First-principles data

## In5Au (P4/mmm, No. 123)
PBEsol results
remark: without LO-TO splitting
top optical phonon: 110 cm⁻¹

## Sc2PdSi2 (P4/mbm)
HSE06 results
volume: 17 Å³ per atom